Computed values

Fe2LiNbP2 in #51 (element: Nb) was studied in DFT-r2SCAN, where its principal component of the electric field gradient at the niobium nucleus equals -6.50 10²¹ V/m², its EFG asymmetry parameter η at Nb equals 0.94, its quadrupole coupling of ⁹³Nb equals 50.32 MHz and its maximum niobium-93 nuclear quadrupole resonance (NQR) line frequency equals 7.75 MHz.